Calculated properties

ZrMoMn2Ru4 in R-3m (+1.5% biaxial strain in the (0001) plane) was studied in r2SCAN meta-GGA, where its magnetic moment per atom equals 1.0 μB/atom.